We ran BLYP on intermetallic MgHfZn in P4/nmm and found that its formation energy is -0.17 eV per atom.
When intermetallic LiBeZrAu in F-43m is calculated with SCAN+rVV10, the formation energy is -0.48 eV per atom.
When intermetallic CaPtZnAl2 in I4mm is calculated with HSE06, the formation energy is -0.69 eV per atom.
We ran LDA on NaHf2N3 (sodium hafnium nitride) in P-3m1 (remark: doubtful: it includes the strain energy of another functional's geometry) and found that its formation energy is -2.02 eV per atom.
We ran PBEsol on WAuSe4 (tungsten gold selenide) in P2/m and found that its formation energy is -0.12 eV per atom.
We ran r2SCAN on intermetallic Sr3Al in P4/mmm and found that its formation energy is -0.06 eV per atom.
We ran WC on intermetallic ReAlPb in I4mm and found that its formation energy is 0.35 eV per atom.
When SrGeSb2O8 in C2/m is calculated with r2SCAN+D3(BJ)-ATM (remark: doubtful: it includes the strain energy of another functional's geometry), the formation energy is -1.77 eV per atom.
We ran vdW-DF-cx on Pd2La2GeAs in P-6m2 (remark: doubtful: it includes the strain energy of another functional's geometry) and found that its formation energy is -1.09 eV per atom.
We ran PBEsol on LiNaAg2Se2 (lithium sodium silver selenide) in P-3m1 and found that its formation energy is -0.58 eV per atom.
We ran LDA on intermetallic TaNb3Mo3Pt in Pmmm (remark: doubtful: it includes the strain energy of another functional's geometry) and found that its formation energy is -0.22 eV per atom.
When intermetallic Sc2MoAl2Ga in C2/m is calculated with PBEsol, the formation energy is -0.45 eV per atom.
When ZrTiCSe in P-6m2 is calculated with PBEsol, the formation energy is -1.23 eV per atom.
When Rb2CdO2 in I4/mmm is calculated with PBEsol+D3, the formation energy is -1.29 eV per atom.
When Cs3SbTe3 in R3m is calculated with PBEsol, the formation energy is -0.77 eV per atom.
We ran LAK on ordered Mg0.5Cd0.5S in P-4m2 and found that its formation energy is -1.32 eV per atom.